* BN (space group P63mc), slip by 1/3[-12-10] on (10-10), between atomic planes 0.73 Å apart, between its closer planes: PBEsol on r²SCAN geometries (remark: not checked against measurements) unstable stacking fault energy (also relaxed sideways) 3409 mJ/m²